Simulation summary

Al3 Ti1 (I4/mmm, tetragonal), slip by [1-10] on (112), between atomic planes 2.29 Å apart; r²SCAN (remark: not checked against measurements); unstable stacking fault energy (relaxed only along the normal) 937 mJ/m²; fraction of the slip at the energy's maximum (relaxed only along the normal) 0.25; greatest restoring stress (relaxed only along the normal) 10.70 GPa
diamond cubic Si (Fd-3m, cubic), Mg_Si, charge -1, spin 1/2, about C3v symmetry, nucleus: Si with 4 Si at 2.34 to 2.36 Å, 6.17 Å from the atom with the most spin, mean of 3 alike; HSE06 (remark: the isotropic part lacks core polarization); isotropic ²⁹Si hyperfine coupling a -5.40 MHz; axial ²⁹Si hyperfine coupling b (A∥ = a + 2b) -2.41 MHz
aqueous reaction H3PO4 + In(OH)2(OGa(OH)2(H2O))(H2O) → P(O)(OH)2(OIn(OH)2(H2O)) + Ga(OH)3(H2O), undissociated molecules at 1 mol/L in pure water, no explicit solvent; PBE0-D3(BJ)/SMD//B3LYP-D4 (remark: checked against only a few measurements); Gibbs energy of reaction at 25 °C -9.1 kJ/mol
the aqueous cleavage of the B-O bond of [B(OH)3-OSiH3]⁻ (a cluster model of borosilicate glass) by OH⁻, 3 further explicit waters, etchant at 1 mol/L, dissociative path; LC-ωPBE-D3(BJ)/SMD//B3LYP-D4 (remark: this method missed its lab check; the change with temperature is unreliable; continuum solvation is poor at so high a charge); log10 of the Eyring rate per bond in s⁻¹ (80 °C, 1 mol/L of etchant) 1.2
an O vacancy in amorphous In-Zn oxide (In:Zn = 1:3), 153-atom sample no. 5, Fermi level at the conduction band minimum, against ½O2; r²SCAN (remark: a learned potential made the glass; not checked against measurements); formation energy at the most stable site (charge +2) 1.77 eV; formation energy at the most stable site (charge 0) 2.37 eV
the gas-phase protolysis MoCl4 + (CH3)3CNH2 → Mo((CH3)3CNH)Cl3 + HCl; ωB97M-V//ωB97X-D3(BJ); Eckart tunneling factor at the highest transition state (100 °C) 1.1; Eckart tunneling factor at the highest transition state (200 °C) 1; Eckart tunneling factor at the highest transition state (300 °C) 1; Eckart tunneling factor at the highest transition state (400 °C) 1
parallel bilayer InSe with AbbA BccB stacking, at -2% biaxial strain, sites lettered from the bottom, anions in capitals; rev-vdW-DF2 (remark: not checked against measurements); computed band gap 1.27 eV
Pt (Fm-3m, cubic), N interstitial migration, under 1 bar each of NH3 and H2, as if the solution stayed dilute and no compound formed; r2SCAN+rVV10 + harmonic transition-state theory on rescaled r2SCAN geometries and vibrations (remark: the same calculation in r2SCAN missed its lab check on diffusivities; run without spin, though r2SCAN would give the crystal moments); log10 of the permeability in atoms/(m s) (100 °C) -35.7; log10 of the permeability in atoms/(m s) (400 °C) -9.1; log10 of the permeability in atoms/(m s) (800 °C) 3.4
Al3 Ni2 (P-3m1, trigonal), O_i; RPBE + defect scattering theory (remark: not checked against measurements; another form has nearly the same energy); residual resistivity in the dilute limit (averaged over directions) 16.6 μΩ cm per at.%
Si-H scission by HF2⁻ (aq., Si(OSiH3)3-H cluster for native Si oxide), 3 further explicit waters, etchant at 1 mol/L, associative path; LC-ωPBE-D3(BJ)/SMD//B3LYP-D4 (remark: this method missed its lab check; in ωB97M-V/SMD it lies below a neighboring minimum, so is no barrier from that side); Gibbs energy of the second transition state relative to the separated reactants (Si-O breaks, 25 °C) 71.3 kJ/mol
a-In–Ga–Zn–O with cation ratio In:Ga:Zn = 2:2:1, O atom (bonded to 2 In and 1 Ga; 3.71 Å from the defect) at interstitial H (charge +1; as a hydroxyl; nearest metals Ga at 2.4 Å, In at 2.5 Å, Ga at 2.5 Å, Zn at 2.6 Å and Ga at 2.9 Å); LAK on r2SCAN geometries (remark: such values missed their lab check; a learned potential made the glass); quadrupole coupling C_Q of ¹⁷O 4.64 MHz
*AlCl2 → *AlCl + *Cl on RuAl(100) (Al-terminated); optB88-vdW//rev-vdW-DF2 (remark: this method puts whole depositions too far uphill); reaction energy (each species adsorbed separately) 0.07 eV
interstitial F in amorphous In-Ga-Zn oxide (In:Ga:Zn = 2:3:1), charge -1, as a fluoride ion, with F bonded to Zn at 1.99 Å, In at 2.22 Å; r²SCAN (remark: a learned potential made the glass); highest harmonic wavenumber of the defect's atoms, with the host held 354 cm-1; Bader charge of that F -0.79 e
amorphous In-Ga-O with In:Ga = 2:1, O atom (bonded to 1 In and 2 Ga at 1.90 to 2.06 Å), defect-free, quenched sample 2; r²SCAN (remark: such values missed their lab check; a learned potential made the glass); quadrupole coupling C_Q of ¹⁷O 4.71 MHz; field-gradient asymmetry η 0.15
4H-SiC (P63mc, hexagonal), Hg_Si, in its lowest form at each charge; HSE06 (remark: not checked against measurements); lowest principal value of the elastic dipole (positive if it expands the crystal) (charge 0) 12.6 eV; middle principal value of the elastic dipole (positive if it expands the crystal) (charge 0) 12.6 eV; highest principal value of the elastic dipole (positive if it expands the crystal) (charge 0) 21.8 eV
gaseous HfCl4(thf)⁺, doublet, cation of: tetrachloro(tetrahydrofuran)hafnium; ωB97X-D3(BJ); shortest Hf-Cl distance (center to ligand) 2.292 Å; longest Hf-Cl distance (center to ligand) 2.470 Å; Hf-O distance 2.115 Å; smallest Cl-Hf-Cl angle 63 degrees; largest Cl-Hf-Cl angle 123 degrees; smallest Cl-Hf-O angle 86 degrees
the gas-phase dissociative ionization e⁻ + BiPh3 → BiPh2 + Ph⁺ + 2 e⁻; r2SCAN-D4//ωB97X-D3(BJ) (remark: not checked against measurements); thermochemical threshold energy at 0 K 10.65 eV
gaseous InMe(OH)2; PBE0-D3(BJ); dipole moment 0.69 D; HOMO energy -8.18 eV; computed HOMO-LUMO gap 6.93 eV; zero-point energy 161.8 kJ/mol; standard entropy at 298 K 359 J/(mol K); harmonic wavenumber of the strongest infrared band 322 cm-1
the gas-phase reaction Si(CH3)3(NHSi(CH3)3) + Si(CH3)(OSiH3)3 → Si(CH3)4 + Si(CH3)3(NHSi(OSiH3)3), second reactant: a molecular model of a methyl; surface modeled: a low-k organosilicate; transition-state theory with Eckart tunneling on PW6B95-D3(BJ)//ωB97X-D3(BJ) (remark: not checked against measurements); log10 of the rate constant in cm³ molecule⁻¹ s⁻¹ (100 °C, high-pressure limit) -50.8; log10 of the rate constant in cm³ molecule⁻¹ s⁻¹ (200 °C, high-pressure limit) -44.1; log10 of the rate constant in cm³ molecule⁻¹ s⁻¹ (300 °C, high-pressure limit) -39.6; log10 of the rate constant in cm³ molecule⁻¹ s⁻¹ (400 °C, high-pressure limit) -36.5
c-BAs, Fe_i, neutral, 2 unpaired electrons, 1e20 defects/cm³; HSE06 (partly with r2SCAN force constants) + T-matrix and Boltzmann transport (remark: the same calculation in r2SCAN missed its lab check; leaves out scattering by the defect's spin or reorientation; from a small supercell, whose images affect the defect strongly); mean phonon-defect scattering rate (1.5 THz) 0.26 ns⁻¹; mean phonon-defect scattering rate (2 THz) 0.92 ns⁻¹; mean phonon-defect scattering rate (3 THz) 6.8 ns⁻¹; mean phonon-defect scattering rate (4 THz) 43 ns⁻¹; mean phonon-defect scattering rate (6 THz) 98 ns⁻¹; mean phonon-defect scattering rate (8 THz) 72 ns⁻¹
melt-quenched amorphous InGaZnO4 (quench rate 3 K/ps), Zn atom (bonded to 4 O; 3.53 Å from the defect) at interstitial H (charge -1; as a hydroxyl; nearest metals Ga at 2.4 Å, In at 2.5 Å, In at 2.8 Å, In at 3.2 Å and Zn at 3.3 Å); r²SCAN (remark: not checked against measurements; a learned potential made the glass; it may ionize in a larger cell; metals trap two of the electrons, and in HSE06 such forms are almost never as stable as charge +1; includes a lasting rearrangement of the glass; without the cell's charged background, about 0.2 eV higher per unit of positive charge; with the core hole its sign may differ); initial-state Zn 1s binding-energy shift (relative to its element's mean in the defect-free film) 0.37 eV; initial-state Zn 1s binding-energy shift (relative to the same atom without the defect) -0.11 eV
reaction of As(OH)2(OAs(OH)2) with HCl in water to yield AsCl(OH)2 and As(OH)3, undissociated molecules at 1 mol/L in pure water, no explicit solvent; DLPNO-CCSD(T)/CBS//B3LYP-D4 plus ωB97M-V/SMD solvation (remark: checked against only a few measurements); Gibbs energy of reaction at 25 °C -36.5 kJ/mol
gaseous ZrCp(OiPr)3; PBE0-D3(BJ); shortest Zr-C distance (centre to ligand) 2.535 Å; longest Zr-C distance (centre to ligand) 2.552 Å; Zr-O distance (centre to ligand) 1.932 Å; intrinsic atomic orbital charge on the central Zr 1.51 e; Bader charge on the central Zr 2.51 e
amorphous HfO2 with 6.7 OH per nm², reaction O-H* + Ru(EtCp)2 → O-Ru(EtCp)* + EtCpH (Ru(EtCp)2 = bis(ethylcyclopentadienyl)ruthenium), 1.19 nm² cell; r2SCAN+rVV10 (remark: one patch of a glass that a learned potential made); Bader charge of the reacting O atom at the transition state -1.32 e; Bader charge of the reacting H atom at the transition state 0.19 e; Bader charge of the reacting Ru atom at the transition state 0.75 e